Simulation summary

Q: What does PBE give for ordered Ge2.5Si0.5N4 (space group R-3m, No. 166) (-1% equibiaxial strain in (10-10))?
A: The computed bandgap energy is 2.19 eV.

Task: estimate the PBE0@PBE result for ordered Sn0.5GeSi1.5N4 (space group Pm, No. 6) (+1.2% equibiaxial strain in (001)).
Answer: computed bandgap energy 4.59 eV

Q: What does GLLB-SC give for TiSiO4 (space group Cmmm, No. 65) (at p = 5 GPa)?
A: The computed direct band gap is 3.027 eV.

Q: What does PBEsol give for CdZnTe2 (space group P3m1)?
A: The computed bandgap energy is 0.71 eV.